{"compound": "LaYPtCu", "space_group": "Amm2", "method": "optPBE-vdW", "electronic density of states near the Fermi level (within about 0.2 eV) [states/eV per atom]": 0.813, "mean carrier speed at the Fermi energy [10⁵ m/s]": 3.808}
{"compound": "ThSi2-type YSi2", "space_group": "I41/amd", "system": "+1% biaxial strain in the (001) plane", "method": "HISS", "electronic density of states near the Fermi level (within about 0.2 eV) [states/eV per atom]": 0.317}
{"compound": "Sc4SbTe4", "space_group": "C2/m", "system": "-2% uniaxial strain along [001]", "method": "PBEsol", "electronic density of states near the Fermi level (within about 0.2 eV) [states/eV per atom]": 0.320, "strain energy [meV/atom]": 2.093, "uniaxial stress (tension positive) [GPa]": -1.278}
{"compound": "SnGe4C", "space_group": "I-4m2", "system": "-0.75% biaxial strain in the (001) plane", "method": "v2-sregTM", "remark": "doubtful: the average over energy may be far from the value at the Fermi level itself, and can even change the other way", "electronic density of states near the Fermi level (within about 0.2 eV) [states/eV per atom]": 0.192}
{"compound": "iron palladium (FePd)", "space_group": "I4_1/amd, no. 141", "system": "-0.5% biaxial strain in the (001) plane", "method": "PBEsol", "electronic density of states near the Fermi level (within about 0.2 eV) [states/eV per atom]": 1.017, "mean carrier speed at the Fermi energy [10⁵ m/s]": 2.857, "spin polarization near the Fermi level [%]": -73.06, "maximum site-projected spin moment [μB]": 2.946, "strain energy [meV/atom]": 0.495, "average in-plane stress (tensile positive) [GPa]": -1.262, "observed": "unstrained FePd (CuAuI type, P4/mmm): ordered moment 2.85 μB (for Fe)"}
{"compound": "WRuCo2", "space_group": "I-4m2, no. 119", "method": "TASK", "electronic density of states near the Fermi level (within about 0.2 eV) [states/eV per atom]": 0.946, "mean carrier speed at the Fermi energy [10⁵ m/s]": 3.419, "spin polarization near the Fermi level [%]": -47.27, "maximum site-projected spin moment [μB]": 1.674}
{"compound": "VW2CN2", "space_group": "Amm2, no. 38", "method": "rMS-RPBEl", "electronic density of states near the Fermi level (within about 0.2 eV) [states/eV per atom]": 0.351}
{"compound": "SrMgZnAl2", "space_group": "Imm2, no. 44", "method": "HISS", "electronic density of states near the Fermi level (within about 0.2 eV) [states/eV per atom]": 0.346}
{"compound": "GeSbTe3", "space_group": "P2_1/m, no. 11", "system": "at 2 GPa", "method": "rVV10", "remark": "doubtful", "electronic density of states near the Fermi level (within about 0.2 eV) [states/eV per atom]": 0.608}
{"compound": "MgVPd2", "space_group": "P4/mmm, no. 123", "method": "r2SCAN", "electronic density of states near the Fermi level (within about 0.2 eV) [states/eV per atom]": 0.711, "ħω_p (directional average) [eV]": 4.813, "ħω_p,ab [eV]": 4.849, "Drude plasma energy ħω_p along the c axis [eV]": 4.740, "bulk resistivity × MFP, directional mean [10⁻¹⁶ Ω m²]": 10.38, "bulk resistivity × MFP, basal plane [10⁻¹⁶ Ω m²]": 9.626}
{"compound": "CeZn2GaAl", "space_group": "Imm2", "method": "AM05", "electronic density of states near the Fermi level (within about 0.2 eV) [states/eV per atom]": 2.179, "spin polarization near the Fermi level [%]": 78.53, "maximum site-projected spin moment [μB]": 0.595}
{"compound": "Sr2Li3Al4Si", "space_group": "P-4m2, no. 115", "system": "on the lattice of Sr2Zn3Al4Si", "method": "HSE06", "electronic density of states near the Fermi level (within about 0.2 eV) [states/eV per atom]": 0.339}
{"compound": "HfTiC", "space_group": "Pmn2_1, no. 31", "method": "BEEF-vdW", "electronic density of states near the Fermi level (within about 0.2 eV) [states/eV per atom]": 0.650}
{"compound": "Ti3In", "space_group": "I4/mmm", "method": "LDA (VWN)", "electronic density of states near the Fermi level (within about 0.2 eV) [states/eV per atom]": 1.007, "mean carrier speed at the Fermi energy [10⁵ m/s]": 2.331}
{"compound": "PdNiAgIn2", "space_group": "P3m1, no. 156", "system": "at 4 GPa", "method": "r2SCAN", "electronic density of states near the Fermi level (within about 0.2 eV) [states/eV per atom]": 0.506, "ħω_p (directional average) [eV]": 6.543, "ħω_p,ab [eV]": 6.795, "Drude plasma energy ħω_p along the c axis [eV]": 6.007, "bulk resistivity × MFP, directional mean [10⁻¹⁶ Ω m²]": 9.002, "bulk resistivity × MFP, basal plane [10⁻¹⁶ Ω m²]": 8.802}
{"compound": "LaPt2As2", "space_group": "I4/mmm, no. 139", "method": "LDA", "electronic density of states near the Fermi level (within about 0.2 eV) [states/eV per atom]": 0.451}
{"compound": "copper(I) tetrathiophosphate (Cu3PS4)", "space_group": "P-43m, no. 215", "method": "r2SCAN", "electronic density of states near the Fermi level (within about 0.2 eV) [states/eV per atom]": 0.093}
{"compound": "Cu3Si", "space_group": "Pm-3m", "method": "r2SCAN", "electronic density of states near the Fermi level (within about 0.2 eV) [states/eV per atom]": 0.271, "mean carrier speed at the Fermi energy [10⁵ m/s]": 10.17, "ħω_p (directional average) [eV]": 8.237, "bulk resistivity × MFP, directional mean [10⁻¹⁶ Ω m²]": 7.850, "energy difference ΔE with respect to the I4/mmm phase [meV/atom]": 4.25}
{"compound": "stannite copper manganese tin selenide", "system": "-1% biaxial strain in the (001) plane", "method": "optB88-vdW", "electronic density of states near the Fermi level (within about 0.2 eV) [states/eV per atom]": 0.142, "spin polarization near the Fermi level [%]": 16.74, "maximum site-projected spin moment [μB]": 4.100}
{"compound": "NbIr", "space_group": "P2/m, no. 10", "method": "r2SCAN", "electronic density of states near the Fermi level (within about 0.2 eV) [states/eV per atom]": 0.945}
{"compound": "HfS", "space_group": "P63/mmc", "system": "on the lattice of TiS", "method": "HSE06", "electronic density of states near the Fermi level (within about 0.2 eV) [states/eV per atom]": 0.286, "mean carrier speed at the Fermi energy [10⁵ m/s]": 5.178}
{"compound": "Fe3Si4", "space_group": "I4/mmm, no. 139", "method": "PBEsol", "electronic density of states near the Fermi level (within about 0.2 eV) [states/eV per atom]": 0.316, "spin polarization near the Fermi level [%]": 70.44, "Voigt–Reuss–Hill shear modulus [GPa]": 78.97, "VRH Young's modulus [GPa]": 211.8, "elastic stiffness c11 [GPa]": 323.8, "elastic stiffness c12 [GPa]": 200.6}
{"compound": "TiCu3", "space_group": "Pmmn, no. 59", "method": "r2SCAN", "electronic density of states near the Fermi level (within about 0.2 eV) [states/eV per atom]": 0.617}
{"compound": "Ta3AlC", "space_group": "Cmcm, no. 63", "method": "HSE06", "electronic density of states near the Fermi level (within about 0.2 eV) [states/eV per atom]": 0.256}